First-principles data

MoVS3Se in Pm
functional: BEEF-vdW
DOS near EF (about ±0.2 eV): 0.528 states/eV per atom

Ti2Nb2B3 in R-3m, fixed Ti2Nb2C3 cell
functional: r2SCAN
DOS near EF (about ±0.2 eV): 0.699 states/eV per atom

ScHfCoNi in F-43m, +3.38% shear strain between [001] and [110]
functional: HSE06
DOS near EF (about ±0.2 eV): 0.513 states/eV per atom
Fermi velocity averaged over the Fermi surface: 5.341 10⁵ m/s
E(ε) − E(0): 3.595 meV per atom
shear stress τ: 2.161 GPa

AlMoN2 in P-3m1
functional: WC
DOS near EF (about ±0.2 eV): 0.288 states/eV per atom
Fermi velocity averaged over the Fermi surface: 6.166 10⁵ m/s